We ran r²SCAN+SOC on Sc6Si2TeSe3 (space group #5) and found that its ΔEf is -1.5 eV/atom.
When Sn2SiS3Se3 (space group #156) is calculated with HSE06+D3(BJ), the ΔEf is -0.5 eV/atom.
We ran WC on GaZrSc2 (space group #47) and found that its mean density of states in a window of roughly ±0.2 eV centred on EF is 1.266 states/eV per atom and its Fermi velocity averaged over the Fermi surface is 2.213 10⁵ m/s.
We ran MACE-MPA-0 (machine-learned potential) on Ca2Si3 (space group Immm) and found that its frequency of the lowest Γ-point optical mode (negative values denote imaginary frequencies) is 134.4 cm⁻¹.